DFT results

At the r2SCAN level, the (010) surface of HfTa [Cmmm] shows a work function of 4.11 eV. At the r2SCAN level, the (210) surface of Zr3In [Pm-3n] shows a work function of 3.80 eV. At the r2SCAN level, a (201) slab of TaWMoAl [Pmmm] shows a work function of 4.47 eV. According to r2SCAN, a (110) slab of Ba3NTe [Cmcm] has a work function of 2.23 eV.